Relaxed structures from a DFT study of Be on Ga's site next to Mn on Ga's site in GaN (P63mc)

They can include metastable forms and reference structures, such as a clean host or a free molecule. Learned potentials proposed many of the starting structures, and made any amorphous part.

A periodic cell (BeGa148MnN150, charge -1, net moment 4 μB), relaxed in r2SCAN:
300
Lattice="15.919 0 0 -7.9595 13.7863 0 0 0 15.5531" pbc="T T T"
Ga 3.184 1.839 0.001
Ga 6.37 1.839 0
Ga -0.003 1.85 0
Ga 1.584 4.602 0.001
Ga 4.777 4.597 0
Be -3.151 7.372 0.011
Ga -0.05 7.352 0.001
Ga 3.176 7.353 0.001
Ga -1.618 10.068 0.001
Ga 1.587 10.108 0.002
Ga 4.778 10.109 -0.001
Ga -6.359 12.859 0
Ga -3.182 12.858 0.001
Ga -0.004 12.861 0.001
Ga 3.184 12.87 -0.001
Ga 6.371 12.869 0.001
N -3.176 7.358 1.838
N 7.962 4.597 1.948
N 11.148 4.604 1.934
N 9.561 7.354 1.934
N 0.002 1.841 1.955
N 3.185 1.839 1.955
N 6.369 1.84 1.954
N 9.554 1.843 1.951
N 12.737 1.839 1.953
N -1.59 4.597 1.954
N 1.594 4.597 1.955
N 4.777 4.596 1.954
N 0.005 7.357 1.958
N 3.186 7.353 1.956
N 6.372 7.353 1.951
N -4.773 10.111 1.954
N -1.586 10.113 1.958
N 1.596 10.113 1.956
N 4.778 10.111 1.954
N 7.961 10.111 1.953
N -6.365 12.868 1.955
N -3.182 12.869 1.955
N 0.001 12.869 1.956
N 3.185 12.869 1.954
N 6.369 12.869 1.956
Ga -1.623 6.457 2.545
Ga 11.187 6.459 2.539
Ga -3.18 9.153 2.545
Ga 1.592 0.92 2.591
Ga 4.777 0.918 2.591
Ga 7.963 0.922 2.589
Ga 11.145 0.923 2.589
Ga 14.328 0.923 2.59
Ga -0.005 3.684 2.588
Ga 3.183 3.679 2.591
Ga 6.372 3.679 2.588
Ga 9.562 3.688 2.578
Ga 12.737 3.685 2.58
Ga 1.586 6.437 2.589
Ga 4.779 6.436 2.589
Ga 7.975 6.438 2.578
Ga -0.001 9.191 2.589
Ga 3.184 9.192 2.592
Ga 6.371 9.191 2.589
Ga 9.559 9.189 2.58
Ga -4.772 11.941 2.588
Ga -1.592 11.942 2.589
Ga 1.592 11.949 2.592
Ga 4.777 11.949 2.591
Ga 7.963 11.948 2.591
N 1.592 0.919 4.546
N 4.776 0.92 4.547
N 7.96 0.92 4.544
N 11.144 0.92 4.544
N 14.327 0.92 4.546
N 0 3.678 4.545
N 3.184 3.677 4.547
N 6.368 3.677 4.543
N 9.554 3.679 4.536
N 12.734 3.678 4.538
N -1.596 6.438 4.525
N 1.592 6.434 4.546
N 4.777 6.435 4.544
N 7.963 6.435 4.536
N 11.149 6.438 4.519
N -3.183 9.186 4.525
N 0.002 9.192 4.546
N 3.184 9.192 4.547
N 6.368 9.192 4.544
N 9.552 9.19 4.538
N -4.775 11.948 4.545
N -1.592 11.949 4.546
N 1.593 11.949 4.547
N 4.776 11.949 4.546
N 7.96 11.948 4.546
Ga 0 1.842 5.183
Ga 3.184 1.839 5.184
Ga 6.368 1.839 5.182
Ga 9.553 1.842 5.179
Ga 12.735 1.843 5.181
Ga -1.594 4.605 5.171
Ga 1.59 4.597 5.183
Ga 4.776 4.596 5.182
Ga 7.963 4.598 5.175
Ga 11.146 4.606 5.17
Ga -3.184 7.353 5.172
Ga -0.008 7.351 5.174
Ga 3.182 7.352 5.183
Ga 6.371 7.352 5.179
Ga 9.561 7.35 5.17
Ga -4.769 10.104 5.171
Ga -1.598 10.105 5.174
Ga 1.59 10.109 5.185
Ga 4.776 10.11 5.184
Ga 7.963 10.108 5.181
Ga -6.365 12.866 5.183
Ga -3.184 12.865 5.183
Ga -0.001 12.867 5.183
Ga 3.184 12.869 5.184
Ga 6.369 12.868 5.183
N -0.001 1.839 7.138
N 3.183 1.838 7.139
N 6.366 1.837 7.137
N 9.55 1.838 7.134
N 12.734 1.84 7.136
N -1.594 4.598 7.131
N 1.59 4.596 7.139
N 4.774 4.595 7.137
N 7.958 4.595 7.13
N 11.142 4.598 7.129
N -3.187 7.351 7.132
N -0.005 7.352 7.134
N 3.181 7.352 7.138
N 6.366 7.352 7.134
N 9.552 7.351 7.129
N -4.775 10.107 7.131
N -1.596 10.107 7.134
N 1.589 10.109 7.14
N 4.775 10.11 7.138
N 7.96 10.109 7.136
N -6.367 12.867 7.138
N -3.185 12.866 7.139
N -0.002 12.866 7.138
N 3.183 12.867 7.138
N 6.367 12.867 7.138
Ga 1.59 0.919 7.778
Ga 4.774 0.917 7.777
Ga 7.959 0.918 7.776
Ga 11.142 0.921 7.776
Ga 14.326 0.921 7.776
Ga -0.005 3.68 7.777
Ga 3.181 3.677 7.777
Ga 6.367 3.676 7.774
Ga 9.551 3.678 7.771
Ga 12.734 3.681 7.775
Ga -1.598 6.435 7.778
Ga 1.586 6.435 7.778
Ga 4.774 6.434 7.776
Ga 7.96 6.433 7.771
Ga 11.142 6.434 7.78
Ga -3.186 9.186 7.778
Ga -0.006 9.188 7.779
Ga 3.182 9.19 7.778
Ga 6.368 9.19 7.776
Ga 9.554 9.188 7.775
Ga -4.776 11.943 7.777
Ga -1.594 11.943 7.778
Ga 1.59 11.947 7.778
Ga 4.775 11.948 7.777
Ga 7.96 11.947 7.776
N 1.59 0.918 9.732
N 4.773 0.916 9.731
N 7.956 0.915 9.729
N 11.141 0.919 9.729
N 14.326 0.919 9.729
N -0.006 3.679 9.732
N 3.179 3.676 9.731
N 6.362 3.674 9.728
N 9.544 3.673 9.722
N 12.735 3.678 9.728
N -1.601 6.436 9.733
N 1.584 6.435 9.732
N 4.77 6.433 9.729
N 7.952 6.43 9.722
N 11.136 6.43 9.735
N -3.187 9.183 9.733
N -0.006 9.188 9.734
N 3.181 9.19 9.731
N 6.366 9.19 9.729
N 9.552 9.19 9.728
N -4.777 11.942 9.732
N -1.595 11.942 9.732
N 1.59 11.947 9.731
N 4.774 11.948 9.73
N 7.959 11.948 9.729
Ga -0.003 1.841 10.372
Ga 3.182 1.837 10.371
Ga 6.365 1.836 10.37
Ga 9.548 1.837 10.371
Ga 12.734 1.841 10.371
Ga -1.597 4.602 10.383
Ga 1.586 4.597 10.373
Ga 4.772 4.595 10.37
Ga 7.956 4.594 10.367
Ga 11.136 4.588 10.381
Ga -3.193 7.348 10.389
Ga -0.011 7.35 10.385
Ga 3.177 7.351 10.372
Ga 6.365 7.351 10.371
Ga 9.541 7.351 10.381
Ga -4.773 10.102 10.383
Ga -1.6 10.102 10.385
Ga 1.586 10.107 10.372
Ga 4.774 10.109 10.371
Ga 7.961 10.108 10.371
Ga -6.367 12.864 10.372
Ga -3.186 12.863 10.373
Ga -0.005 12.863 10.372
Ga 3.182 12.867 10.371
Ga 6.367 12.868 10.37
N 0 1.841 12.325
N 3.182 1.838 12.324
N 6.364 1.836 12.323
N 9.542 1.826 12.323
N 12.741 1.828 12.321
N 11.137 4.549 12.317
N -1.595 4.606 12.333
N 1.589 4.596 12.325
N 4.771 4.594 12.323
N 7.953 4.592 12.318
N -0.005 7.349 12.334
N -3.154 7.37 12.346
N 3.177 7.352 12.325
N 6.352 7.351 12.323
N 9.508 7.371 12.317
N -4.768 10.103 12.333
N -1.598 10.108 12.334
N 1.589 10.109 12.323
N 4.773 10.11 12.323
N 7.953 10.121 12.321
N -6.366 12.867 12.325
N -3.185 12.865 12.325
N -0.005 12.862 12.325
N 3.182 12.866 12.323
N 6.367 12.867 12.323
Ga 1.591 0.919 12.965
Ga 4.773 0.915 12.964
Ga 7.955 0.913 12.964
Ga 11.143 0.921 12.96
Ga 14.328 0.918 12.963
Ga -0.009 3.683 12.969
Ga 3.179 3.677 12.964
Ga 6.366 3.676 12.961
Ga 9.551 3.673 12.957
Ga 12.731 3.676 12.959
Ga -1.605 6.444 13.034
Ga 1.583 6.435 12.971
Ga 4.768 6.434 12.964
Ga 7.956 6.435 12.957
Mn 11.182 6.456 13.021
Ga -3.182 9.175 13.034
Ga -0.005 9.188 12.971
Ga 3.18 9.19 12.963
Ga 6.369 9.19 12.96
Ga 9.548 9.188 12.959
Ga -4.775 11.938 12.969
Ga -1.595 11.94 12.971
Ga 1.589 11.946 12.963
Ga 4.775 11.948 12.962
Ga 7.959 11.95 12.964
N 1.591 0.919 14.918
N 4.777 0.917 14.917
N 7.963 0.921 14.918
N 11.146 0.922 14.914
N 14.329 0.92 14.916
N -0.011 3.691 14.92
N 3.182 3.679 14.917
N 6.372 3.68 14.915
N 9.569 3.694 14.912
N 12.745 3.674 14.909
N 1.579 6.44 14.922
N 4.778 6.437 14.918
N 7.983 6.441 14.912
N 11.282 6.514 14.938
N 0.005 9.194 14.918
N 3.185 9.192 14.916
N 6.371 9.193 14.914
N 9.553 9.201 14.91
N -4.769 11.932 14.92
N -1.594 11.934 14.922
N 1.593 11.949 14.916
N 4.777 11.949 14.916
N 7.961 11.95 14.916
N -1.675 6.493 14.967
N -3.174 9.09 14.967
Ga 9.559 1.852 15.549
Ga 7.973 4.604 15.546
Ga 11.181 4.645 15.526
Ga -1.613 4.652 15.549
Ga 6.383 7.353 15.549
Ga 9.613 7.361 15.526
Ga -4.738 10.065 15.549
Ga 12.738 1.848 15.551
Ga 7.969 10.108 15.551
